Simulation summary

Compound, Space group, Method, Magnetization M [Bohr magnetons per atom]
As1 Br1 O4 Te1, Pnma, r2SCAN+rVV10, 0.0